* triclinic Ho2 O14 S2 Te2 Zn1 (space group P1̄, no. 2), (011) face, terminated by O over a half-occupied layer of S₂O₂, O, O and Ho, from the bulk band edges: hybrid DFT (HSE06) (remark: 4f levels left out) electron affinity χ 4.71 eV
* monoclinic ZrO2 (space group P21/c), interstitial Mo: DD-RSH-CAM (remark: further charges may be stable) 0–0 transition energy for hole capture starting from charge state +2 3.46 eV, lattice relaxation energy for hole capture by the +2 charge state 1.19 eV, emission peak energy for radiative hole capture in charge state +2 2.27 eV, emission linewidth at 300 K for hole capture by the +2 charge state 0.70 eV
* chalcopyrite ZnGeAs2 (space group I-42d), As on Zn's site: DD-RSH-CAM (remark: further charges may be stable) (+2/+1) CTL above the VBM 0.22 eV, (+2/+1) CTL below the CBM 0.96 eV, (+1/-1) CTL above the VBM 1.06 eV, (+1/-1) CTL below the CBM 0.11 eV
* CaMnF6 (space group Fm-3m), (111) surface, ending in half a plane of Ca over 3 F: r2SCAN+U perpendicular relaxation of the outermost calcium atoms away from the slab's central plane -1.94 Å
* monoclinic ordered ZrSe₀.₅S₁.₅ (space group C2/m, no. 12), interstitial zirconium, in the growth that favours it most: r2SCAN+rVV10 with HSE06 band edges (remark: further charges may be stable) formation energy in the +4 charge state with the Fermi level at the valence band maximum -4.09 eV, formation energy in the +3 charge state with the Fermi level at the valence band maximum -3.02 eV, formation energy in the +2 charge state with the Fermi level at the valence band maximum -1.92 eV, formation energy in the +1 charge state with the Fermi level at the valence band maximum -0.63 eV, formation energy in the 0 charge state with the Fermi level at the valence band maximum 0.70 eV
* W₀.₂₅V₀.₇₅ (space group Im3̄m, no. 229), random solid solution: DFT (r2SCAN) average W–W nearest-neighbor distance 2.67 Å, average tungsten–vanadium nearest-neighbour (NN) separation 2.63 Å, average V–V nearest-neighbor distance 2.61 Å
* half-Heusler TaCoSn (space group F4̄3m, no. 216), (311) face, terminated by a half-occupied layer of Sn over Ta, from the bulk band edges: hybrid DFT (HSE06) electron affinity χ 3.67 eV
* 4H-silicon carbide, hydrogen–carbon defect pair (Hᵢ–C_{Si}): DFT (r2SCAN) association energy for C_{Si}× + Hᵢ• → (C_{Si}-Hᵢ)• (positive if bound) 1.60 eV, association energy for C_{Si}× + Hᵢ× → (C_{Si}-Hᵢ)× (positive if bound) 2.37 eV, association energy for C_{Si}× + Hᵢ′ → (C_{Si}-Hᵢ)′ (positive if bound) 0.95 eV
* orthorhombic Bi2Se3 (space group Pnma), V on Bi's site, site 4c at 0.34 0.25 0.96, in the growth that favours it most: r2SCAN+rVV10 with HSE06 band edges midgap formation energy 1.20 eV
* rhombohedral Sn3 Te4 (space group R3̄m, no. 166), (011̄2) face, terminated by a half-occupied layer of Te over Sn, a half-occupied layer of Te and Sn: r2SCAN+rVV10 perpendicular relaxation of the outermost tellurium atoms away from the slab's central plane 0.29 Å
* Cu2HfTe2Se (space group C2/m), Cu vacancy, site 4i at 0.29 0 0.58: r2SCAN with HSE06 band edges (0/-1) CTL above the VBM 0.02 eV, (0/-1) CTL below the CBM 0.86 eV
* ScAs3S6 (space group P21/m), (001) surface, ending in S (out of AsS2) over AsS (out of AsS2) and As, from the bulk band edges: r2SCAN+rVV10 electron affinity χ 4.87 eV